Within PBE, NiAl5 (space group R-3c) is found to have a D(E) averaged from about 0.4 eV below to about 0.4 eV above E_F of 0.482 states/eV per atom. Within PBEsol, Sr3Mn2O5Br2 (space group I4/mmm) is found to have a D(E) averaged from about 0.4 eV below to about 0.4 eV above E_F of 0.160 states/eV per atom and a max. atomic spin moment m_s of 3.585 μB. MnFe2CoNi8 (space group P4/mmm) (-4.5% strain along [001], no Poisson relaxation) was studied in PBE, where its D(E) averaged from about 0.4 eV below to about 0.4 eV above E_F equals 0.872 states/eV per atom, its spin polarization P close to the Fermi level equals -37.56 %, its max. atomic spin moment m_s equals 2.977 μB, its strain energy E_s equals 22.30 meV/atom and its tension-positive uniaxial stress equals -14.06 GPa. Within PBEsol, NiPd (space group P4/mmm) (P4/mmm order with 22% unlike pairs) is found to have a D(E) averaged from about 0.4 eV below to about 0.4 eV above E_F of 1.497 states/eV per atom, a spin polarization P close to the Fermi level of -46.77 % and a max. atomic spin moment m_s of 0.713 μB. Within PBE, Ta5N6 (space group P63/mcm) (remark: doubtful) is found to have a D(E) averaged from about 0.4 eV below to about 0.4 eV above E_F of 0.276 states/eV per atom. Fe3O4 (space group Fd-3m) (at p = 8 GPa) was studied in WC, where its D(E) averaged from about 0.4 eV below to about 0.4 eV above E_F equals 0.449 states/eV per atom, its spin polarization P close to the Fermi level equals -66.62 % and its max. atomic spin moment m_s equals 3.281 μB. In the lab, Fe3O4 (Fd-3m) at ambient pressure shows an ordered moment of 3.7 μB (powder, for Fe, 298 K, B (octahedral) site, room temperature uncertain). Zr4GeSb7 (space group Pm) was studied in PBEsol, where its D(E) averaged from about 0.4 eV below to about 0.4 eV above E_F equals 0.300 states/eV per atom. WTiO4 (space group C2/m) was studied in PBE, where its D(E) averaged from about 0.4 eV below to about 0.4 eV above E_F equals 0.192 states/eV per atom. WSnSe4 (space group Pmn21) (at p = 2 GPa) was studied in LDA, where its D(E) averaged from about 0.4 eV below to about 0.4 eV above E_F equals 0.432 states/eV per atom. Ga3As2Sb (space group P2/m) (at the lattice parameters of In3As2Sb) was studied in PBEsol, where its D(E) averaged from about 0.4 eV below to about 0.4 eV above E_F equals 0.484 states/eV per atom. Within LDA, ordered PtGe0.5Si0.5 (space group Pmc21) (+1.5% [010] uniaxial strain) is found to have a D(E) averaged from about 0.4 eV below to about 0.4 eV above E_F of 0.262 states/eV per atom, a strain energy E_s of 1.654 meV/atom and a tension-positive uniaxial stress of 2.609 GPa. Within PW91, LiCu3In2 (space group P-6m2) is found to have a D(E) averaged from about 0.4 eV below to about 0.4 eV above E_F of 0.370 states/eV per atom.